Formula  Space group  System  Theory  Remark  Seebeck coefficient S at T = 300 K and doping concentration 1e+18 cm⁻³ [μV/K]  Seebeck coefficient S at T = 300 K and doping concentration 1e+19 cm⁻³ [μV/K]  Seebeck coefficient S at T = 300 K and doping concentration 1e+20 cm⁻³ [μV/K]  Seebeck coefficient S at T = 300 K and doping concentration 1e+21 cm⁻³ [μV/K]
ordered Sb₂Se₂.₂₅S₀.₇₅  P1̄  hole transport  r2SCAN with spin–orbit coupling  The undoped crystal's own electrons and holes change the coefficient by 10 μV/K or more up to 10¹⁸ per cm³ at 900 K, and the second set's often at heavier doping and lower temperature too. Those values hang on the gap, and on giving electrons and holes the same relaxation time. r2SCAN usually makes a gap too narrow. In the DFT code and without spin-orbit coupling, HSE06 gives these bands a gap of 1.48 eV  594  397  204  43